First-principles data

Q: What does DFT (r2SCAN) give for Ti$_{3}$Ta$_{3}$Si$_{4}$ [Amm2]?
A: The density of electronic states g(E) within roughly 0.2 eV on either side of the Fermi level is 0.307 states/eV per atom.

Task: estimate the MS0 result for In$_{2}$AlNSb$_{2}$ [P3m1].
Answer: density of electronic states g(E) within roughly 0.2 eV on either side of the Fermi level 0.162 states/eV per atom

Q: What does DFT (r2SCAN) give for BaHgAsH [P4/nmm] (-1% (001) biaxial strain)?
A: The density of electronic states g(E) within roughly 0.2 eV on either side of the Fermi level is 0.080 states/eV per atom, the energy difference ΔE with respect to the unstrained lattice is 1.041 meV atom⁻¹ and the mean in-plane stress (negative in compression) is -0.713 GPa.

Q: What does DFT (LDA) give for Heusler MnCo2Ti [Fm-3m] (on the lattice of MnCo2Sn)?
A: The density of electronic states g(E) within roughly 0.2 eV on either side of the Fermi level is 0.648 states/eV per atom, the avg. Fermi velocity v$_{F}$ is 2.513 10⁵ m/s, the spin polarisation in the vicinity of the Fermi level is 29.87 % and the largest local spin magnetic moment μ$_{spin}$ is 2.964 Bohr magnetons.

Task: estimate the DFT-PBEsol result for Ni$_{2}$In$_{3}$ [P$\bar{3}$m1] (uniaxially strained by +0.8% along [11$\bar{2}$0]).
Answer: density of electronic states g(E) within roughly 0.2 eV on either side of the Fermi level 0.336 states/eV per atom, energy difference ΔE with respect to the unstrained lattice 0.446 meV atom⁻¹ and tension-positive uniaxial stress 0.967 GPa

Q: What does hybrid DFT (HSE06) give for CuAl2-type Ta$_{2}$Ni (+3% (001) biaxial strain)?
A: The density of electronic states g(E) within roughly 0.2 eV on either side of the Fermi level is 0.693 states/eV per atom, the energy difference ΔE with respect to the unstrained lattice is 37.16 meV atom⁻¹ and the mean in-plane stress (negative in compression) is 12.23 GPa.

Task: estimate the r²SCAN+rVV10 result for Sc$_{2}$AgGa [P4/mmm].
Answer: density of electronic states g(E) within roughly 0.2 eV on either side of the Fermi level 0.753 states/eV per atom

Task: estimate the DFT (LDA) result for WMoRu2 [Pmmm].
Answer: density of electronic states g(E) within roughly 0.2 eV on either side of the Fermi level 1.025 states/eV per atom and avg. Fermi velocity v$_{F}$ 4.935 10⁵ m/s